We ran PBEsol on a perfect crystal of hcp Ru (normal tension on (11-21) at 0 K, lateral lattice clamped, no shear, smallest repeating cell (slip-free)) (remark: not checked against measurements) and found that its ideal tensile strength (maximum normal stress) is 50.0 GPa.
We ran PBEsol ΔSCF on HSE06 geometries on an N atom (bonded to 4 Si at 1.86 to 1.95 Å; 3.2 Å from the defect's centre; 3.8 Å into the amorphous Si3N4 from the interface at the Ga face (0001) of GaN) at an N vacancy (charge +1; 5.3 Å into the amorphous Si3N4 from the interface at the N face (000-1) of GaN) in a stack of Si3N4 on the polar faces of GaN (remark: atoms' shifts narrowly missed their lab check; one small model of the interface; includes a wider rearrangement of the stack; atoms move off their sites; a bond of the stack has broken; includes this model's interface dipole) and found that its N 1s core-level shift relative to the mean binding energy inside defect-free GaN is 1.44 eV, its initial-state contribution to the N 1s core-level shift relative to the mean line position inside defect-free GaN is 1.09 eV and its contribution of final-state effects to the nitrogen 1s XPS peak shift from the mean position inside the GaN without the defect is 0.35 eV.
When F at an interstitial site neighboring a substitutional Se dopant in elemental silicon (total magnetic moment 0 μB for q = +1 and 1 μB for q = 0) is calculated with HISS (remark: it has rearranged away from the named sites), the configuration coordinate displacement ΔQ for the +1/0 transition is 0.58 amu^½ Å and the ΔR_max between charge states +1 and 0 is 0.09 angstrom.
When the gas-phase protolysis YCl3 + H2O2 → Y(OOH)Cl2 + HCl is calculated with r2SCAN-D4//ωB97X-D3(BJ) (remark: the same calculation in ωB97M-V missed its lab check on transition metals' reaction enthalpies), the enthalpy change of the reaction at 298 K is -1.4 kJ/mol.
When an In atom (neighbours O at 2.07, 2.08, 2.10, 2.13 and 2.23 Å; nearest metal Zn at 3.05 Å; 2.74 Å from the defect) at interstitial H (charge +1; as a hydroxyl; nearest metals In at 2.6 Å, Ga at 2.7 Å, In at 2.7 Å, In at 2.9 Å and In at 3.0 Å) in amorphous phase of In-Ga-Zn-O with 3:1:1 cation stoichiometry is calculated with LAK on r2SCAN geometries (remark: such values missed their lab check, which had only other elements; a learned potential made the glass), the ¹¹⁵In NQCC (C_Q) is -228 MHz and the quadrupolar asymmetry is 0.65.
We ran RPBE//rev-vdW-DF2 on the reaction Ti(N(CH3)2)2Cl2* + H* → Ti(N(CH3)2)2Cl* + HCl* on Si/Ti-terminated C54-TiSi2(131) (axes a < b < c) (remark: a reactant or product has no intact minimum) and found that its activation energy relative to the separately adsorbed reactants is 1.23 eV.
When a surface N atom (bonded to 2 Si, and to Ga of the adsorbate; level with the adsorbate-free surface's top heavy atom; one of 2 alike) beside reacted GaMe3 (split into CH3Ga (on N) and 2 × CH3 (on Si)) on beta-Si3N4 (10-10) (clean surface) (adsorbate coverage of 0.76 per nm²) is calculated with HSE06 ΔSCF on r2SCAN+rVV10 geometries (remark: its lab check passed, but had no case like this; other products may be lower), the binding energy Eb of the nitrogen 1s level with respect to the vacuum level of the surface without adsorbates (calibrated to one measured line) is 402.76 eV and the N 1s binding energy shift relative to the substrate peak is -0.83 eV.
We ran DD-r2SCAN + one-dimensional multiphonon theory with HSE06 coupling on a substitutional Ta impurity at the Hf site neighboring a substitutional N impurity at the O site in m-hafnium(IV) oxide (O site type: 4 × Hf at mean 2.20 Å, spin polarization 1 μB at q = +1 and 0 μB at q = 0, metastable minimum used for q = +1) (remark: one charge is never the lowest (negative U); the host also self-traps holes; other routes probably dominate; such values missed their lab check badly, and real capture can be far faster) and found that its hole-capture cross section of the 0 charge state at room temperature, direct multiphonon process is 1.2e-18 cm².
When Ag migration by the vacancy mechanism in MoP [P-6m2] (on Mo's site, paired with a vacancy of Mo) is calculated with optB86b-vdW on r2SCAN geometries (remark: not checked against measurements; a structure wasn't relaxed in its final electronic state; activation energies built on it missed their lab check), the migration barrier within the (001) plane is 3.92 eV, the upper bound on the barrier to 3D long-range migration, Em is 5.47 eV and the peak energy of the highest impurity–vacancy exchange step, measured from the most strongly bound impurity–vacancy pair is 0.60 eV.
When Mo on Ti's site in tetragonal SrTiO3 [I4/mcm] (charge 0, spin 1, about C4h symmetry, nucleus: O with 2 Ti at 1.92 to 1.98 Å and 3 Sr at 2.75 to 2.77 Å, 4.37 Å from the atom with the most spin, mean of 8 alike) is calculated with DD-PBE0 on HSE06 geometries (remark: some of the distortion may be the host's own), the ¹⁷O A_iso is -0.11 MHz, the ¹⁷O dipolar hyperfine coupling T (A∥ = a_iso + 2T) is -0.19 MHz, the ¹⁷O quadrupolar coupling constant CQ is -0.98 MHz and the N↑ − N↓ in the atom's Voronoi cell is 0.003 electrons.
When Pt_Nb at the 1/2⟨111⟩ screw dislocation in cubic columbium [Im-3m] (b = 1/2⟨111⟩, line direction ⟨111⟩, defect spacing of 8.5 Å along the line) is calculated with r2SCAN on PBEsol geometries (remark: this method missed its lab check in other metals; only the best place tried, as it's hardly bound or is repelled), the defect–dislocation interaction energy, with attraction counted as positive is -0.08 eV.
We ran LAK ΔSCF on r2SCAN geometries on a Zn atom (neighbours O at 1.95, 1.96 and 2.03 Å; H at 1.63 Å; nearest metal Ga at 2.90 Å; 1.63 Å from the defect) at an O vacancy holding one H (charge -1; as H on metal; the missing O was bonded to 1 In and 2 Zn; nearest metals Zn at 1.8 Å, Zn at 2.0 Å, In at 2.1 Å, In at 3.3 Å and Ga at 3.4 Å) in amorphous In-Ga-Zn oxide (In:Ga:Zn = 3:1:2) (remark: not checked against measurements; a learned potential made the glass; it may ionize in a larger cell; metals trap two of the electrons, and in HSE06 such forms are almost never as stable as charge +1; without the cell's charged background, about 0.2 eV higher per unit of positive charge) and found that its Zn 2p XPS binding energy shift vs. the mean over Zn atoms in the defect-free film is 0.49 eV.